DFT results

MgHf₃N [Pm-3m] by GGA-PBEsol -> Poisson's ratio (Voigt–Reuss–Hill average) 0.282, vL (polycrystal) 4.765 km/s, vt (polycrystal) 2.625 km/s, ΘD (elastic) 337.1 K
BN [F-43m], +1.5% shear strain between [110] and [001] by GGA-PBEsol -> lowest ω_opt(Γ) (< 0 if imaginary) 1027 1/cm
Sc2InAlN4 [Cmmm], -2% biaxial strain in the (100) plane by r²SCAN -> maximum distance from Sc to its first-shell neighbors 2.211 angstrom, out-of-plane strain normal to (100) 1.033 %
Ca₂Pd₂Ru₂Si₃Ge [C2] by AM05 -> electronic density of states near the Fermi level (within about 0.4 eV) 0.417 states/eV per atom
TiGe [Cmcm] by r²SCAN+SOC (remark: doubtful: it includes the strain energy of another functional's geometry) -> ΔEf -0.6 eV/atom
BeCd₃Te₄ [P3m1] by GGA-PBEsol (remark: without LO-TO splitting) -> maximum zone-center phonon frequency (no LO-TO splitting) 452 1/cm
FrTl₂NbS₄ [I-42m] by TASK -> directionally averaged hole effective mass (harmonic mean) 0.792 mₑ
Pb₂Sn₂SeTe₃ [R3m], -0.5% biaxial strain in the (0001) plane by GGA-PBEsol (remark: doubtful: the gap is so narrow that the bands may be crossed or inverted) -> theoretical Eg (direct) 0.141 eV
BeZn₄S₃Te₂ [R3m], +2% biaxial strain in the (10-10) plane, other dimensions held by HSE -> theoretical Eg (direct) 1.210 eV, E(ε) − E(0) 7.932 meV/atom, avg. in-plane stress (+ = tension) 2.718 GPa
YTaN₂O [Pmc2₁] by r²SCAN -> static k value 41
In₂GaAlP₃As [Cm] by HSE -> ΔEf -0.4 eV/atom
Ba₆SrCa₂Zn₃ [Cmm2], +3% biaxial strain in the (001) plane by r²SCAN -> maximum distance from Ca to its first-shell neighbors 3.359 angstrom, out-of-plane strain normal to (001) -2.131 %
Ca₃Ga₂O₆ [I4/mmm], at 6 GPa by G0W0+BSE -> ground-state direct-exciton binding energy 0.631 eV, energy of the first bright exciton 4.099 eV, BSE refractive index at 589 nm 1.935
Ag₂CdSiS₂Te₂ [Fmm2] by LDA (remark: doubtful: it includes the strain energy of another functional's geometry) -> ΔEf -0.2 eV/atom
ordered Mg₀.₇₅Zn₀.₂₅O [Pmm2] by rigid-ion Morse (force field) -> volume per atom 11 Å3/atom
Mg₃BN₃ [P4/mmm] by mBJ -> electron band mass 0.37 mₑ